Rb2CoF4 [I4/mmm], (001) surface, 20.5 Å film by DFT (PBEsol) -> magnetic moment 0.43 μB/atom